Compound, Symmetry, Case, Functional, Result
CsCdSb, "P4/nmm, tetragonal", -, r2SCAN+D4, minimum optical phonon frequency ω_min at the Γ point (imaginary modes negative) 23.22 cm⁻¹
ordered Cs0.5Rb0.5Cl, "P-3m1, trigonal", +3% equibiaxial strain in (0001), GGA-PBEsol, minimum optical phonon frequency ω_min at the Γ point (imaginary modes negative) 41.14 cm⁻¹; ε∞ (isotropic average) 2.416